Calculated properties

[r2SCAN] (Al2O3)0.328(La2O3)0.311(HfO2)0.361 glass (remark: a learned potential made the glass): static dielectric constant = 17.0
[r²SCAN with HSE06's shift] (SnO2)0.377(In2O3)0.182(ZrO2)0.325(Ga2O3)0.117 glass (remark: a learned potential made the glass): theoretical Tauc gap = 3.27 eV, refractive index at 633 nm = 2.061
[r2SCAN] (In2O3)0.258(SnO2)0.289(ZnO)0.277(WO3)0.176 glass (remark: a learned potential made the glass): static dielectric constant = 15.9
[r2SCAN] melt-quenched amorphous tin zinc hafnium gallium oxide (Sn0.58Zn0.22Hf0.14Ga0.06O1.75) (remark: a learned potential made the glass): static dielectric constant = 14.9